First-principles data

formula & space group & case & method & remark & result \\
\hline
silicon & - & Sb at a substitutional site next to a Cl interstitial, charge 0, C1 symmetry, atom: the defect's Cl, with 1 Si and 1 Sb as neighbours & DFT-r2SCAN & may depend on the cell's size and k-points & Einstein frequency along the stiffest axis (all other atoms fixed) 391 1/cm; single-atom vibrational frequency along the axis of intermediate stiffness with all other atoms frozen 152 1/cm; Einstein wavenumber along the softest principal axis (all other atoms fixed) 63 1/cm \\
alpha-quartz silicon dioxide & P3_221 & substitutional C impurity at the O site next to a substitutional C impurity at the O site, charge -1, C1 symmetry, atom: one of the defect's two C, with 1 C and 2 Si as neighbours & DFT-r2SCAN & - & Einstein frequency along the stiffest axis (all other atoms fixed) 959 1/cm; single-atom vibrational frequency along the axis of intermediate stiffness with all other atoms frozen 845 1/cm; Einstein wavenumber along the softest principal axis (all other atoms fixed) 417 1/cm \\
4H-SiC & P63mc & Mg on Si's site next to interstitial O, 4H polytype, charge 0, Cs symmetry, atom: the defect's O, with 1 C, 1 Si and 1 Mg as neighbours & DFT-r2SCAN & - & Einstein frequency along the stiffest axis (all other atoms fixed) 963 1/cm; single-atom vibrational frequency along the axis of intermediate stiffness with all other atoms frozen 579 1/cm; Einstein wavenumber along the softest principal axis (all other atoms fixed) 263 1/cm \\
monoclinic hafnia & - & Li interstitial, charge +1, C1 symmetry, atom: the defect's Li, with 5 O and 2 Hf as neighbours & DFT-r2SCAN & - & Einstein frequency along the stiffest axis (all other atoms fixed) 704 1/cm; single-atom vibrational frequency along the axis of intermediate stiffness with all other atoms frozen 507 1/cm; Einstein wavenumber along the softest principal axis (all other atoms fixed) 250 1/cm \\
β-Si3N4 & P63/m & interstitial Si, charge +2, C1 symmetry, atom: the defect's Si, with 4 N as neighbours & PBEsol at r²SCAN's lattice & - & Einstein frequency along the stiffest axis (all other atoms fixed) 271 1/cm \\
tetragonal germania & - & substitutional Si impurity at the Ge site next to a Ge monovacancy, charge -4, C1 but nearly Cs symmetry, atom: the defect's Si, with 6 O as neighbours & DFT-r2SCAN & - & Einstein frequency along the stiffest axis (all other atoms fixed) 552 1/cm; single-atom vibrational frequency along the axis of intermediate stiffness with all other atoms frozen 517 1/cm; Einstein wavenumber along the softest principal axis (all other atoms fixed) 454 1/cm \\
theta-aluminum oxide & - & H interstitial next to a H interstitial, charge 0, Cs symmetry, atom: one of the defect's two H, with 1 H and 2 Al as neighbours & DFT-r2SCAN & - & Einstein frequency along the stiffest axis (all other atoms fixed) 3195 1/cm; single-atom vibrational frequency along the axis of intermediate stiffness with all other atoms frozen 1073 1/cm; Einstein wavenumber along the softest principal axis (all other atoms fixed) 955 1/cm \\
zinc(II) oxide & - & substitutional P impurity at the Zn site, charge +3, C3v symmetry, atom: the defect's P, with 4 O as neighbours & DFT-r2SCAN & further local modes may be missing & Einstein frequency along the stiffest axis (all other atoms fixed) 693 1/cm; single-atom vibrational frequency along the axis of intermediate stiffness with all other atoms frozen 691 1/cm; Einstein wavenumber along the softest principal axis (all other atoms fixed) 675 1/cm \\
aluminum nitride & - & substitutional Si impurity at the Al site, charge +1, C3v symmetry, atom: the defect's Si, with 4 N as neighbours & HSE06 at r²SCAN's lattice & - & Einstein frequency along the stiffest axis (all other atoms fixed) 560 1/cm \\